CaRu2Ge2 (I4/mmm) was studied in the RPA on formation and cohesion (on r2SCAN's orbitals), where its formation energy by the RPA equals -0.48 eV per atom and its cohesive energy by the RPA equals 4.97 eV per atom.

HfFe4As2 (P4_2/mnm) was studied in the RPA on formation and cohesion (on r2SCAN's orbitals) (remark: from grey As), where its formation energy by the RPA equals -0.319 eV per atom.

Within the RPA on formation and cohesion (on r2SCAN's orbitals), CaIn2SnN4 (I-42m) (remark: from fcc In and white Sn) is found to have a formation energy by the RPA of -0.247 eV per atom.

Within the RPA on formation and cohesion (on r2SCAN's orbitals), Sc3Au5 (P4/mmm) is found to have a formation energy by the RPA of -0.81 eV per atom and a cohesive energy by the RPA of 4.34 eV per atom.